Calculated properties

crystal & symmetry & functional & remark & result \\
\hline
ZrGe3O8 & Cmmm & rigid-ion Morse (force field) & - & volume 10.2 Å³/atom \\
tetragonal Li2BiF5 & I4/m, tetragonal & HSE06@PBE & doubtful: the cell may not be fully relaxed & theoretical smallest direct gap 5.343 eV \\
rhombohedral Mo3IrO8 & R-3, rhombohedral & PET-OMat-S (machine-learned potential) & - & volume 10.7 Å³/atom \\
rhombohedral TlGa3AlSb5 & R3m, rhombohedral & PET-MAD-S 1.6+D3(BJ) (machine-learned potential) & without LO-TO splitting & highest zone-center phonon 320 cm-1 \\